At the HSE06 level, F_i defect in an MIM stack, Ru(0001)/a-Al2O3/Ru(0001) (8.2 Å off the electrode's outermost plane at interface 1, located in a-Al2O3, 10.5×10¹³ per cm²) (remark: one site in one model; run without spin) shows a charge state q(EF = EF,electrode) of -1 e, an electron transfer to the electrode from the defect (QTAIM/Bader), number of electrons of -0.29, a closest-neighbor bond length of the F atom, to Al of 1.790 angstrom and a net atomic charge of F from Bader analysis of -0.93 e.